Calculated properties

At the r²SCAN level, a neutral Ag-on-Mo antisite in MoPt2Ag (P4/mmm) (32-atom cell) shows a mean outward relaxation of the nearest neighbours around the defect of 0.033 angstrom and a largest displacement of a host atom of 0.060 angstrom.

At the vdW-DF2 level, a neutral Ge interstitial in Sn3Ge7Si6 (R3m) (48-atom cell, from the pure elements) (remark: doubtful: it includes the strain energy of another functional's geometry) shows a defect formation enthalpy ΔH_f of 3.25 eV.

According to HSE, Al3As2P (Imm2, #44) has a calculated maximum bandgap in the neighbourhood of the Fermi energy of 2.105 eV and a calculated energy gap between occupied and unoccupied states of 2.105 eV.

According to HSE, a B substitutional on Si (site 1 of 7) in Si13Sn (Imm2, #44) (1 in 26) has a calculated maximum bandgap in the neighbourhood of the Fermi energy of 0.474 eV and a calculated energy gap between occupied and unoccupied states of 0.000 eV.